DFT results

UGe₃S₆ [#11]
functional: r2SCAN+rVV10
NN Ge–S separation: 2.19 Å
NN U–S separation: 2.70 Å

Sr₂CaPd₆PtB₂ [#166]
functional: r2SCAN
Vzz at the Sr nucleus: -1.14 ×10²¹ V/m²
η of the EFG at Sr: 0.00
unsigned quadrupole coupling constant (QCC) of Sr: 8.38 MHz
position of the highest-frequency peak in the strontium NQR spectrum: 1.40 MHz
Vzz at the Ca nucleus: 3.92 ×10²¹ V/m²
η of the EFG at Ca: 0.00